Calculated properties

When Y2Sc2GaN5 (Immm) (on the lattice of Y2Sc2InN5) is calculated with HSE06, the calculated energy gap is 1.56 eV.

When HfPbO4 (P-421m) is calculated with HSE06, the calculated energy gap is 2.44 eV.

We ran r2SCAN+SOC on scheelite-type barium tungstate (I4₁/a) (at 3 gigapascals) and found that its calculated energy gap is 5.19 eV.

When In3Ga2As4P (R3m) is calculated with PBEsol, the calculated energy gap is 0.00 eV.